When the band of the antisymmetric Ge-H stretch of GeH3 bonded to Ge (4 modes per cell) at the reacting site after the step Ge2H6(g) → GeH3* + GeH3* (at the two atoms of one dimer (bare Ge and bare Ge)) on otherwise H-passivated Si(001)-(2×1) surface (cell area 2.4 nm²) is calculated with GGA-PBEsol (remark: the product may have lower forms), the harmonic wavenumber (intensity-weighted mean) is 2087 cm-1.
When the band of the C-C stretch of CH3 bonded to C (mixed with the wag of CH2 bonded to C and Si; one mode per cell) at the reacting site after the step O-H* + Si(nPr)Cl3 → O-Si(nPr)Cl2* + HCl on Q³ α-cristobalite SiO<sub>2</sub>(101) surface (4.9 SiOH nm⁻²) (cell area 1.6 nm²) is calculated with r2SCAN+rVV10 (remark: such values missed their lab check in r2SCAN+rVV10; the product may have lower forms), the harmonic wavenumber is 1047 cm-1 and the harmonic wavenumber with D in place of H is 866 cm-1.